Computed values

Formula; Symmetry; Theory; Result
delafossite CuRhO2; R-3m; r²SCAN; "rms atomic displacement of copper per Cartesian direction at 0 K 0.049 Å; rms atomic displacement of rhodium per Cartesian direction at 0 K 0.029 Å; rms atomic displacement of oxygen per Cartesian direction at 0 K 0.049 Å"
monoclinic As3Ge2Si; C2/m; r2SCAN+rVV10; "rms atomic displacement of germanium per Cartesian direction at 0 K 0.042 Å; rms atomic displacement of silicon per Cartesian direction at 0 K 0.050 Å; rms atomic displacement of arsenic per Cartesian direction at 0 K 0.043 Å"
orthorhombic CoGeY; Pnma; r²SCAN; "rms atomic displacement of yttrium per Cartesian direction at 0 K 0.038 Å; rms atomic displacement of cobalt per Cartesian direction at 0 K 0.044 Å; rms atomic displacement of germanium per Cartesian direction at 0 K 0.039 Å"
BaLaCuTe3; P21/m; r2SCAN+rVV10; "rms atomic displacement of barium per Cartesian direction at 0 K 0.042 Å; rms atomic displacement of lanthanum per Cartesian direction at 0 K 0.038 Å; rms atomic displacement of copper per Cartesian direction at 0 K 0.065 Å; rms atomic displacement of tellurium per Cartesian direction at 0 K 0.042 Å"
Ba3Mn2O8; R-3m; r2SCAN+U; "rms atomic displacement of barium per Cartesian direction at 0 K 0.040 Å; rms atomic displacement of manganese per Cartesian direction at 0 K 0.039 Å; rms atomic displacement of oxygen per Cartesian direction at 0 K 0.067 Å"
KLaSiSe4; P21; r2SCAN+rVV10; "rms atomic displacement of potassium per Cartesian direction at 0 K 0.071 Å; rms atomic displacement of lanthanum per Cartesian direction at 0 K 0.040 Å; rms atomic displacement of silicon per Cartesian direction at 0 K 0.050 Å; rms atomic displacement of selenium per Cartesian direction at 0 K 0.048 Å"
triclinic Bi4Ir2O11; P-1; r²SCAN; "rms atomic displacement of bismuth per Cartesian direction at 0 K 0.031 Å; rms atomic displacement of iridium per Cartesian direction at 0 K 0.026 Å; rms atomic displacement of oxygen per Cartesian direction at 0 K 0.058 Å"
monoclinic Cr3CuO8; C2/m; r2SCAN+U; "rms atomic displacement of copper per Cartesian direction at 0 K 0.048 Å; rms atomic displacement of chromium per Cartesian direction at 0 K 0.038 Å; rms atomic displacement of oxygen per Cartesian direction at 0 K 0.059 Å"
SrMg5Sb4; P-3m1; r2SCAN+rVV10; "rms atomic displacement of strontium per Cartesian direction at 0 K 0.045 Å; rms atomic displacement of magnesium per Cartesian direction at 0 K 0.065 Å; rms atomic displacement of antimony per Cartesian direction at 0 K 0.041 Å"
monoclinic GeIrTe; P21/c; r²SCAN; "rms atomic displacement of germanium per Cartesian direction at 0 K 0.036 Å; rms atomic displacement of iridium per Cartesian direction at 0 K 0.026 Å; rms atomic displacement of tellurium per Cartesian direction at 0 K 0.031 Å"
trigonal BiO6ScTe; P-31c; r²SCAN; "rms atomic displacement of bismuth per Cartesian direction at 0 K 0.033 Å; rms atomic displacement of scandium per Cartesian direction at 0 K 0.042 Å; rms atomic displacement of tellurium per Cartesian direction at 0 K 0.029 Å; rms atomic displacement of oxygen per Cartesian direction at 0 K 0.057 Å"
stannite Cu2HgSe4Sn; I-42m; r²SCAN; "rms atomic displacement of copper per Cartesian direction at 0 K 0.055 Å; rms atomic displacement of mercury per Cartesian direction at 0 K 0.045 Å; rms atomic displacement of tin per Cartesian direction at 0 K 0.039 Å; rms atomic displacement of selenium per Cartesian direction at 0 K 0.044 Å"
hexagonal SbSc2Te; P63/mmc; r2SCAN+rVV10; "rms atomic displacement of scandium per Cartesian direction at 0 K 0.049 Å; rms atomic displacement of antimony per Cartesian direction at 0 K 0.037 Å; rms atomic displacement of tellurium per Cartesian direction at 0 K 0.037 Å"
Ca2Mg(PO4)2·2H2O; P-1; r²SCAN; "rms atomic displacement of calcium per Cartesian direction at 0 K 0.050 Å; rms atomic displacement of magnesium per Cartesian direction at 0 K 0.052 Å; rms atomic displacement of hydrogen per Cartesian direction at 0 K 0.124 Å; rms atomic displacement of phosphorus per Cartesian direction at 0 K 0.040 Å; rms atomic displacement of oxygen per Cartesian direction at 0 K 0.058 Å"
rhombohedral CuGePS; R3m; r²SCAN; "rms atomic displacement of copper per Cartesian direction at 0 K 0.049 Å; rms atomic displacement of germanium per Cartesian direction at 0 K 0.040 Å; rms atomic displacement of phosphorus per Cartesian direction at 0 K 0.047 Å; rms atomic displacement of sulfur per Cartesian direction at 0 K 0.049 Å"
orthorhombic IO9PrV2; Pbcm; r²SCAN; "rms atomic displacement of praseodymium per Cartesian direction at 0 K 0.033 Å; rms atomic displacement of vanadium per Cartesian direction at 0 K 0.038 Å; rms atomic displacement of iodine per Cartesian direction at 0 K 0.034 Å; rms atomic displacement of oxygen per Cartesian direction at 0 K 0.064 Å"